Simulation summary

When Ca3BN3 (P4/mmm) (ε_[100] = +2.25%, uniaxial) is calculated with PBEsol, the strain energy is 3.269 meV per atom and the uniaxial normal stress (compression negative) is 3.334 GPa.
When a 2D form of Hf3Se5Te (biaxial strain ε_∥ = -2.4%) is calculated with MACE-MPA-0 (machine-learned potential), the strain energy is 11.01 meV per atom and the avg. in-plane σ_2D (tension > 0) is -1.796 N/m.
When scandium indium aluminum nitride (Sc3InAl3N7) (I4mm) (shear strain of +4.5% between the [110] and [001] directions) is calculated with PBEsol, the strain energy is 11.49 meV per atom and the shearing stress (τ) is 7.915 GPa.
We ran PBEsol on rhombohedral antimony (biaxially strained by -1% in the (0001) plane) and found that its strain energy is 1.969 meV per atom and its mean in-plane stress (negative in compression) is -0.991 GPa.
When strontium titanium tin oxide (Sr2TiSnO6) (I4/m) (biaxially strained by -2.4% in the (001) plane) is calculated with MACE-MPA-0 (machine-learned potential), the strain energy is 13.33 meV per atom and the mean in-plane stress (negative in compression) is -7.108 GPa.
We ran PBEsol on SnO2 (C2) (+2% biaxial strain in the (001) plane) and found that its strain energy is 1.642 meV per atom and its mean in-plane stress (negative in compression) is 0.609 GPa.
We ran GFN1-xTB (tight binding) on tsumoite (bismuth monotelluride) (biaxially strained by -1.6% in the (0001) plane) and found that its strain energy is 2.496 meV per atom and its mean in-plane stress (negative in compression) is -0.808 GPa.
When Ge3Si (P-6m2) (ε_[0001] = -1.5%, uniaxial) is calculated with Tersoff (force field), the strain energy is 2.589 meV per atom and the uniaxial normal stress (compression negative) is -2.479 GPa.